Calculated properties

Calculations on AlNb2C MAX phase [#194] with HSE06 yield an electronic DOS in a window of about ±0.4 eV centered on the Fermi energy of 0.285 states/eV per atom.

With r2SCAN, we obtain for VCo2SiGe [#63] an electronic DOS in a window of about ±0.4 eV centered on the Fermi energy of 0.833 states/eV per atom, a spin polarization near EF of 5.71 %, a maximum spin magnetic moment on a single atom of 2.093 μ_B and an energy relative to the composition-weighted average of Co2VSi2 and Co2VGe2 in their I4/mmm forms of -1.219 meV/atom.

Calculations on Pd3Mg2As2 [#12] with HSE06 yield an electronic DOS in a window of about ±0.4 eV centered on the Fermi energy of 0.302 states/eV per atom.

Calculations on a neutral missing Pt atom (next to 2 S, 3 Se and 1 Te) in Pt5S2Se6Te2 [#8] (30-atom cell) with rVV10 yield an electronic DOS in a window of about ±0.4 eV centered on the Fermi energy of 0.364 states/eV per atom.

With r2SCAN, we obtain for Gd substituting for La in Al3CuPd2La3 [#157] (1 in 9) an electronic DOS in a window of about ±0.4 eV centered on the Fermi energy of 0.497 states/eV per atom, a spin polarization near EF of 0.50 %, a total spin moment per cell of 7.21 μ_B and a maximum spin magnetic moment on a single atom of 6.864 μ_B.

With HSE06, we obtain for La substituting for Nb (12-fold site) in Nb5Te4 [#87] (1 in 15) an electronic DOS in a window of about ±0.4 eV centered on the Fermi energy of 0.486 states/eV per atom.

With r2SCAN, we obtain for a neutral missing Ag atom (site 3 of 4) in AlAg7 [#123] (32-atom cell) (remark: doubtful) an electronic DOS in a window of about ±0.4 eV centered on the Fermi energy of 0.295 states/eV per atom.

With optB88-vdW, we obtain for a neutral missing N atom (site 2 of 3) in Mo4WN5 [#187] (40-atom cell) an electronic DOS in a window of about ±0.4 eV centered on the Fermi energy of 0.522 states/eV per atom.

Calculations on Sb substituting for Nb in 2H-niobium disulfide (1 in 8) with r2SCAN+D3(BJ) yield an electronic DOS in a window of about ±0.4 eV centered on the Fermi energy of 0.536 states/eV per atom.

Calculations on Al2CdZnCu4Te8 [#38] with HSE06 yield an electronic DOS in a window of about ±0.4 eV centered on the Fermi energy of 0.338 states/eV per atom.

With r2SCAN+SOC, we obtain for neutral antisite Ca on the Cu sublattice in CuIrCa4 [#15] (24-atom cell) an electronic DOS in a window of about ±0.4 eV centered on the Fermi energy of 0.620 states/eV per atom.

With HISS, we obtain for Au substituting for Co in HfCoFeSi2 [#119] (1 in 5) an electronic DOS in a window of about ±0.4 eV centered on the Fermi energy of 0.239 states/eV per atom.

With BEEF-vdW, we obtain for Zr5TiPt4Ni2 [Pm] an electronic DOS in a window of about ±0.4 eV centered on the Fermi energy of 0.815 states/eV per atom.

Calculations on a neutral Pd vacancy (site 4 of 4) in Mg2TaPd9 [P4/mmm] (24-atom cell) with HSE06 yield an electronic DOS in a window of about ±0.4 eV centered on the Fermi energy of 0.397 states/eV per atom.

With r2SCAN+D3(BJ), we obtain for a neutral Ga vacancy (next to 1 N) in Ga3N2P [P3m1] (24-atom cell) an electronic DOS in a window of about ±0.4 eV centered on the Fermi energy of 0.171 states/eV per atom.

Calculations on Ga substituting for Sn in SnIrNb6 [#200] (1 in 4) with PBEsol yield an electronic DOS in a window of about ±0.4 eV centered on the Fermi energy of 1.014 states/eV per atom.

With HSE06+D3(BJ), we obtain for Cl substituting for S (site 3 of 4) in PtSTe [#6] (1 in 16) (remark: doubtful: it relaxed to a cell whose proportions differ from the given one's by over 8%) an electronic DOS in a window of about ±0.4 eV centered on the Fermi energy of 0.249 states/eV per atom.

Calculations on Li2UN2 [P-3m1] with r2SCAN yield an electronic DOS in a window of about ±0.4 eV centered on the Fermi energy of 0.387 states/eV per atom, a spin polarization near EF of 96.25 % and a maximum spin magnetic moment on a single atom of 1.970 μ_B.

Calculations on Co2Ni3Si10 [I4/mmm] with HSE06 yield an electronic DOS in a window of about ±0.4 eV centered on the Fermi energy of 0.126 states/eV per atom.

With r2SCAN, we obtain for Re substituting for Si in CsCl-type RuSi [Pm-3m] (1 in 16) an electronic DOS in a window of about ±0.4 eV centered on the Fermi energy of 0.201 states/eV per atom, a spin polarization near EF of 10.27 %, a total spin moment per cell of 2.308 μ_B and a maximum spin magnetic moment on a single atom of 1.507 μ_B.

With MS1, we obtain for GaCo2Fe [#225] an electronic DOS in a window of about ±0.4 eV centered on the Fermi energy of 0.441 states/eV per atom, a spin polarization near EF of -0.60 % and a maximum spin magnetic moment on a single atom of 2.790 μ_B.

With OFR2, we obtain for Ni3Pt2Co3 [#47] an electronic DOS in a window of about ±0.4 eV centered on the Fermi energy of 1.097 states/eV per atom, a spin polarization near EF of -64.06 % and a maximum spin magnetic moment on a single atom of 1.905 μ_B.

With PBEsol, we obtain for Zr substituting for W in GaRh9W2 [#123] (1 in 8) an electronic DOS in a window of about ±0.4 eV centered on the Fermi energy of 0.727 states/eV per atom.

With PBEsol, we obtain for neutral antisite La on the Ag sublattice in Ga2AgLa2 [#12] (30-atom cell) an electronic DOS in a window of about ±0.4 eV centered on the Fermi energy of 0.836 states/eV per atom.